a free pair of neutral phosphorus and niobium atoms (lowest electronic state found, spin-unrestricted) was studied in scalar-relativistic r2SCAN, where its S² expectation value at an internuclear distance of 1.1 Å equals 2.00, its S² expectation value at an internuclear distance of 1.2 Å equals 1.01, its S² expectation value at an internuclear distance of 1.3 Å equals 6.01, its S² expectation value at an internuclear distance of 1.4 Å equals 6.01, its S² expectation value at an internuclear distance of 1.5 Å equals 2.01 and its S² expectation value at an internuclear distance of 1.6 Å equals 2.01.
a free pair of neutral copper and hafnium atoms (lowest electronic state found, spin-unrestricted) was studied in scalar-relativistic r2SCAN, where its S² expectation value at an internuclear distance of 1.4 Å equals 3.79, its S² expectation value at an internuclear distance of 1.5 Å equals 3.76, its S² expectation value at an internuclear distance of 1.6 Å equals 3.76, its S² expectation value at an internuclear distance of 1.8 Å equals 3.77, its S² expectation value at an internuclear distance of 2 Å equals 1.50 and its S² expectation value at an internuclear distance of 2.2 Å equals 1.48.
a free pair of neutral aluminum and cobalt atoms (lowest electronic state found, spin-unrestricted) was studied in scalar-relativistic r2SCAN, where its S² expectation value at an internuclear distance of 1 Å equals 0.24, its S² expectation value at an internuclear distance of 1.1 Å equals 0.20, its S² expectation value at an internuclear distance of 1.2 Å equals 0.15, its S² expectation value at an internuclear distance of 1.3 Å equals 0.00, its S² expectation value at an internuclear distance of 1.4 Å equals 2.04 and its S² expectation value at an internuclear distance of 1.5 Å equals 2.06.
Within scalar-relativistic r2SCAN, an isolated pair of neutral Ga and Se atoms (lowest electronic state found, spin-unrestricted) is found to have a S² expectation value at an internuclear distance of 0.25 Å of 0.75, a S² expectation value at an internuclear distance of 0.3 Å of 0.75, a S² expectation value at an internuclear distance of 0.35 Å of 0.75, a S² expectation value at an internuclear distance of 0.4 Å of 0.75, a S² expectation value at an internuclear distance of 0.45 Å of 3.76 and a S² expectation value at an internuclear distance of 0.5 Å of 0.75.
Within scalar-relativistic r2SCAN, an isolated pair of neutral Na and Zn atoms (lowest electronic state found, spin-unrestricted) is found to have a S² expectation value at an internuclear distance of 1.6 Å of 0.76, a S² expectation value at an internuclear distance of 1.8 Å of 0.76, a S² expectation value at an internuclear distance of 2 Å of 0.76, a S² expectation value at an internuclear distance of 2.2 Å of 0.76, a S² expectation value at an internuclear distance of 2.4 Å of 0.76 and a S² expectation value at an internuclear distance of 2.6 Å of 0.76.
a free pair of neutral manganese and selenium atoms (lowest electronic state found, spin-unrestricted) was studied in scalar-relativistic r2SCAN, where its S² expectation value at an internuclear distance of 0.6 Å equals 0.76, its S² expectation value at an internuclear distance of 0.7 Å equals 3.76, its S² expectation value at an internuclear distance of 0.8 Å equals 3.76, its S² expectation value at an internuclear distance of 0.9 Å equals 3.76, its S² expectation value at an internuclear distance of 1 Å equals 3.76 and its S² expectation value at an internuclear distance of 1.1 Å equals 8.76.
a free pair of neutral magnesium and osmium atoms (lowest electronic state found, spin-unrestricted) was studied in scalar-relativistic r2SCAN, where its S² expectation value at an internuclear distance of 0.25 Å equals 0.00, its S² expectation value at an internuclear distance of 0.3 Å equals 0.00, its S² expectation value at an internuclear distance of 0.35 Å equals 0.00, its S² expectation value at an internuclear distance of 0.4 Å equals 0.00, its S² expectation value at an internuclear distance of 0.45 Å equals 0.00 and its S² expectation value at an internuclear distance of 0.5 Å equals 0.00.
a free pair of neutral calcium and cadmium atoms (lowest electronic state found, spin-unrestricted) was studied in scalar-relativistic r2SCAN, where its S² expectation value at an internuclear distance of 2 Å equals 2.01, its S² expectation value at an internuclear distance of 2.2 Å equals 2.01, its S² expectation value at an internuclear distance of 2.4 Å equals 2.01, its S² expectation value at an internuclear distance of 2.6 Å equals 0.00, its S² expectation value at an internuclear distance of 2.8 Å equals 0.00 and its S² expectation value at an internuclear distance of 3 Å equals 0.00.
a free pair of neutral boron and nitrogen atoms (lowest electronic state found, spin-unrestricted) was studied in scalar-relativistic r2SCAN, where its S² expectation value at an internuclear distance of 0.05 Å equals 0.00, its S² expectation value at an internuclear distance of 0.07 Å equals 0.38, its S² expectation value at an internuclear distance of 0.1 Å equals 0.80, its S² expectation value at an internuclear distance of 0.125 Å equals 2.00, its S² expectation value at an internuclear distance of 0.15 Å equals 0.58 and its S² expectation value at an internuclear distance of 0.2 Å equals 0.00.
a free pair of neutral palladium and lanthanum atoms (lowest electronic state found, spin-unrestricted) was studied in scalar-relativistic r2SCAN, where its S² expectation value at an internuclear distance of 0.8 Å equals 3.76, its S² expectation value at an internuclear distance of 0.9 Å equals 0.75, its S² expectation value at an internuclear distance of 1 Å equals 0.77, its S² expectation value at an internuclear distance of 1.1 Å equals 0.77, its S² expectation value at an internuclear distance of 1.2 Å equals 0.77 and its S² expectation value at an internuclear distance of 1.3 Å equals 0.77.
a free pair of neutral magnesium and calcium atoms (lowest electronic state found, spin-unrestricted) was studied in scalar-relativistic r2SCAN, where its S² expectation value at an internuclear distance of 2.6 Å equals 2.03, its S² expectation value at an internuclear distance of 2.8 Å equals 2.04, its S² expectation value at an internuclear distance of 3 Å equals 0.12, its S² expectation value at an internuclear distance of 3.25 Å equals 0.04 and its S² expectation value at an internuclear distance of 3.5 Å equals 0.00.
a free pair of neutral gallium and rhenium atoms (lowest electronic state found, spin-unrestricted) was studied in scalar-relativistic r2SCAN, where its S² expectation value at an internuclear distance of 1.4 Å equals 6.04, its S² expectation value at an internuclear distance of 1.5 Å equals 6.04, its S² expectation value at an internuclear distance of 1.6 Å equals 6.05, its S² expectation value at an internuclear distance of 1.8 Å equals 6.08, its S² expectation value at an internuclear distance of 2 Å equals 6.15 and its S² expectation value at an internuclear distance of 2.2 Å equals 6.29.
a free pair of neutral titanium and antimony atoms (lowest electronic state found, spin-unrestricted) was studied in scalar-relativistic r2SCAN, where its S² expectation value at an internuclear distance of 0.25 Å equals 3.76, its S² expectation value at an internuclear distance of 0.3 Å equals 1.70, its S² expectation value at an internuclear distance of 0.35 Å equals 0.76, its S² expectation value at an internuclear distance of 0.4 Å equals 0.76, its S² expectation value at an internuclear distance of 0.45 Å equals 0.76 and its S² expectation value at an internuclear distance of 0.5 Å equals 0.76.
a free pair of neutral calcium and indium atoms (lowest electronic state found, spin-unrestricted) was studied in scalar-relativistic r2SCAN, where its S² expectation value at an internuclear distance of 2 Å equals 3.75, its S² expectation value at an internuclear distance of 2.2 Å equals 3.76, its S² expectation value at an internuclear distance of 2.4 Å equals 3.76, its S² expectation value at an internuclear distance of 2.6 Å equals 3.76 and its S² expectation value at an internuclear distance of 2.8 Å equals 1.15.
an isolated pair of neutral F and Hg atoms (lowest electronic state found, spin-unrestricted) was studied in scalar-relativistic r2SCAN, where its S² expectation value at an internuclear distance of 0.25 Å equals 0.76, its S² expectation value at an internuclear distance of 0.3 Å equals 0.75, its S² expectation value at an internuclear distance of 0.35 Å equals 0.76, its S² expectation value at an internuclear distance of 0.4 Å equals 0.75, its S² expectation value at an internuclear distance of 0.45 Å equals 0.76 and its S² expectation value at an internuclear distance of 0.5 Å equals 0.76.
a free pair of neutral strontium and cesium atoms (lowest electronic state found, spin-unrestricted) was studied in scalar-relativistic r2SCAN, where its S² expectation value at an internuclear distance of 2.4 Å equals 0.86, its S² expectation value at an internuclear distance of 2.6 Å equals 0.88, its S² expectation value at an internuclear distance of 2.8 Å equals 0.90, its S² expectation value at an internuclear distance of 3 Å equals 0.91, its S² expectation value at an internuclear distance of 3.25 Å equals 0.92 and its S² expectation value at an internuclear distance of 3.5 Å equals 0.93.
Within scalar-relativistic r2SCAN, an isolated pair of neutral P and Ba atoms (lowest electronic state found, spin-unrestricted) is found to have a S² expectation value at an internuclear distance of 0.6 Å of 0.76, a S² expectation value at an internuclear distance of 0.7 Å of 3.76, a S² expectation value at an internuclear distance of 0.8 Å of 3.76, a S² expectation value at an internuclear distance of 0.9 Å of 3.76, a S² expectation value at an internuclear distance of 1 Å of 3.76 and a S² expectation value at an internuclear distance of 1.1 Å of 0.75.
Within scalar-relativistic r2SCAN, an isolated pair of neutral B and Rh atoms (lowest electronic state found, spin-unrestricted) is found to have a S² expectation value at an internuclear distance of 0.125 Å of 2.00, a S² expectation value at an internuclear distance of 0.15 Å of 2.00, a S² expectation value at an internuclear distance of 0.2 Å of 2.00, a S² expectation value at an internuclear distance of 0.25 Å of 0.00, a S² expectation value at an internuclear distance of 0.3 Å of 0.00 and a S² expectation value at an internuclear distance of 0.35 Å of 0.00.
Within scalar-relativistic r2SCAN, an isolated pair of neutral Ne and As atoms (lowest electronic state found, spin-unrestricted) is found to have a S² expectation value at an internuclear distance of 2.8 Å of 3.75, a S² expectation value at an internuclear distance of 3 Å of 3.75 and a S² expectation value at an internuclear distance of 3.25 Å of 3.75.
a free pair of neutral hydrogen and neon atoms (lowest electronic state found, spin-unrestricted) was studied in scalar-relativistic r2SCAN, where its S² expectation value at an internuclear distance of 2 Å equals 0.75, its S² expectation value at an internuclear distance of 2.2 Å equals 0.75 and its S² expectation value at an internuclear distance of 2.4 Å equals 0.75.
a free pair of neutral iridium atoms (lowest electronic state found, spin-unrestricted) was studied in scalar-relativistic r2SCAN, where its S² expectation value at an internuclear distance of 0.45 Å equals 0.00, its S² expectation value at an internuclear distance of 0.5 Å equals 2.00, its S² expectation value at an internuclear distance of 0.6 Å equals 2.00, its S² expectation value at an internuclear distance of 0.7 Å equals 6.01, its S² expectation value at an internuclear distance of 0.8 Å equals 6.01 and its S² expectation value at an internuclear distance of 0.9 Å equals 6.01.
Within scalar-relativistic r2SCAN, a free pair of neutral niobium and mercury atoms (lowest electronic state found, spin-unrestricted) is found to have a S² expectation value at an internuclear distance of 2.4 Å of 8.76, a S² expectation value at an internuclear distance of 2.6 Å of 8.76 and a S² expectation value at an internuclear distance of 2.8 Å of 8.76.
Within scalar-relativistic r2SCAN, an isolated pair of neutral O and Cd atoms (lowest electronic state found, spin-unrestricted) is found to have a S² expectation value at an internuclear distance of 1.1 Å of 0.00, a S² expectation value at an internuclear distance of 1.2 Å of 0.00, a S² expectation value at an internuclear distance of 1.3 Å of 0.00, a S² expectation value at an internuclear distance of 1.4 Å of 0.00, a S² expectation value at an internuclear distance of 1.5 Å of 0.00 and a S² expectation value at an internuclear distance of 1.6 Å of 0.00.
an isolated pair of neutral F and Mn atoms (lowest electronic state found, spin-unrestricted) was studied in scalar-relativistic r2SCAN, where its S² expectation value at an internuclear distance of 0.9 Å equals 0.00, its S² expectation value at an internuclear distance of 1 Å equals 6.00, its S² expectation value at an internuclear distance of 1.1 Å equals 6.00, its S² expectation value at an internuclear distance of 1.2 Å equals 6.04, its S² expectation value at an internuclear distance of 1.3 Å equals 6.09 and its S² expectation value at an internuclear distance of 1.4 Å equals 6.20.